Computed values

| Compound | Symmetry | System | Method | Remark | Result |
|---|---|---|---|---|---|
| trigonal ordered Cd<sub>0.5</sub>Zn<sub>0.5</sub>SiO<sub>3</sub> | P3m1, no. 156 | - | r2SCAN meta-GGA | doubtful | hole conductivity effective mass (directional harmonic mean) 1.093 mₑ |
| orthorhombic Ba<sub>3</sub>ZrTi<sub>2</sub>O<sub>9</sub> | Amm2, no. 38 | -1% (001) biaxial strain | AK13 | doubtful | hole conductivity effective mass (directional harmonic mean) 1.706 mₑ |
| cubic KYbBr<sub>3</sub> | Pm-3m, no. 221 | ε<sub>biax</sub> = +1.5% in the (111) plane, all other strains zero | GAM | doubtful | hole conductivity effective mass (directional harmonic mean) 1.530 mₑ |
| AlB3N4 | Amm2 | - | MS1 | - | hole conductivity effective mass (directional harmonic mean) 1.223 mₑ |
| tetragonal Rb<sub>2</sub>MoOCl<sub>5</sub> | I4mm, no. 107 | +2% (110) biaxial strain | r2SCAN meta-GGA | doubtful | hole conductivity effective mass (directional harmonic mean) 2.345 mₑ |
| rhombohedral ordered CdHf<sub>0.5</sub>Ti<sub>0.5</sub>O<sub>3</sub> | R3, no. 146 | uniaxially strained by +3% along [0001], zero transverse strain | GGA-PBEsol | doubtful | hole conductivity effective mass (directional harmonic mean) 1.721 mₑ |
| CdSnP2 | P-4m2 | - | mTASK | - | hole conductivity effective mass (directional harmonic mean) 0.201 mₑ; median optical excitation energy 5.033 eV |
| InAlN2 | Pca21 | - | GGA-PBEsol | - | hole conductivity effective mass (directional harmonic mean) 0.581 mₑ |